Computed values

Formula & Symmetry & System & Functional & Remark & Result \\
\hline
TiSi & Pnma & Fe migration by the vacancy mechanism, on Ti's site, paired with a vacancy of Ti, axes b < c < a & DFT (r2SCAN) & - & Bader charge of Fe (in the lowest state) 0.29 e; magnetic moment of Fe (in the lowest state) 2.48 μB; relaxation volume (in the lowest state) -6.1 Å³; shortest Fe-Si distance (in the lowest state) 2.49 Å; shortest Fe-Ti distance (in the lowest state) 3.20 Å \\
WC & P-6m2 & Fe migration by the vacancy mechanism, on C's site, paired with a vacancy of C & DFT (r2SCAN) & - & Bader charge of Fe (at the transition state) -0.63 e; magnetic moment of Fe (at the transition state) 0.78 μB; relaxation volume (at the transition state) 9.8 Å³; shortest Fe-C distance (at the transition state) 2.07 Å; shortest Fe-W distance (at the transition state) 2.23 Å \\
interstitially incorporated Fe in amorphous InGaZnO$_{4}$ & - & q = +3, mean over supercells & DFT (r2SCAN) & a learned potential made the glass & Bader charge of Fe (at the start of migration) 1.79 e; net spin moment (at the start of migration) 5 μB; distance from Fe to its nearest atom (at the start of migration) 1.89 Å; strain energy of the glass (at the start of migration) 4.67 eV \\
Ti2AlN & P63/mmc & Fe on Ti's site & DFT (r2SCAN) & - & Bader charge of Fe 0.15 e; magnetic moment of Fe 2.81 μB; relaxation volume -2.8 Å³; shortest Fe-N distance 2.15 Å; shortest Fe-Al distance 2.71 Å \\